formula & theory & remark & formation energy E$_{f}$ with respect to gaseous NH$_{3}$, CH$_{4}$ and H$_{2}$ [eV] \\
\hline
NCCN on Mo(321) & RPBE//rev-vdW-DF2 & the same calculation in rev-vdW-DF2 missed its lab check & 3.60 \\